Simulation summary

1. HfTaV2S8 (P2/m), sheet, 1 layer: HLE17 net magnetic moment 0.25 μB/atom